Calculated properties

formula & space group & system & functional & remark & result \\
\hline
trigonal NaScW2O8 & #164 & lattice parameters set to NaAlW2O8 values & MS0 & - & median ħω of optical transitions 8.269 eV \\
cubic zinc monoxide (ZnO) & #216 & [110], [001] shear strain component = +1.12% & HSE06+BSE & - & median ħω of optical transitions 7.827 eV \\
NaHSe & P4/nmm & - & r²SCAN+D3(BJ) & - & median ħω of optical transitions 7.092 eV \\
hexagonal delafossite YCuO2 & - & -4.5% biaxial strain in (0001), no Poisson relaxation & G0W0+BSE & - & median ħω of optical transitions 5.694 eV \\
orthorhombic elemental nitrogen (N) & #71 & P = 4.5 GPa & LAK & - & median ħω of optical transitions 11.49 eV \\
hexagonal tellurium(VI) oxide (TeO3) & #182 & - & TASK & - & median ħω of optical transitions 9.570 eV \\
YSc3AlN5 & Imm2 & - & GGA-PBEsol & - & median ħω of optical transitions 4.018 eV \\
ZrTeF2 & Pmmn & - & GGA-PBEsol & - & median ħω of optical transitions 3.192 eV \\
hexagonal tungstia (WO3) & #182 & - & r²SCAN & doubtful: two programs disagree under PBEsol & median ħω of optical transitions 4.330 eV \\
rhombohedral Y2ScGaO6 & #148 & lattice parameters set to Y2ScAlO6 values & r²SCAN & - & median ħω of optical transitions 9.240 eV \\
orthorhombic perovskite yttrium orthoscandate & - & [001] axis strained uniaxially by -1% & GGA-PBEsol & - & median ħω of optical transitions 8.174 eV; strain energy per atom 0.901 meV per atom; stress along the uniaxial loading direction (positive for tension) -2.164 GPa \\
rhombohedral SiCl3 & #148 & - & r²SCAN+D3(BJ) & - & median ħω of optical transitions 10.15 eV \\
SrO & P63/mmc & - & TASK & - & median ħω of optical transitions 10.67 eV \\